compound; symmetry; theory; enthalpy of formation [eV/atom]
Ta7Nb2Bi; C2/m; r²SCAN+rVV10; 0.02